DFT results

4H-SiC, Al substitutional on Si neighboring interstitial F (Al_Si–F_i), at the h site of Si, total magnetic moment 1 μ_B for q = -1 and 0 μ_B for q = -2
functional: HSE
remark: one charge is never the lowest (negative U); the pair isn't bound at some charges
E(2-/-) - E_VBM: 1.09 eV
E_CBM - E(2-/-): 2.05 eV